First-principles data

Within DFT (PBEsol), Ir3Co4Rh [P4mm] is found to have a density of 15.57 g/cc, an avg. NN distance rNN of 2.522 Å, a cell length a of 2.633 Å, a cell parameter along the c axis of 14.08 Å and a mean Rh-site bond distance (CN = 12) of 2.671 Å.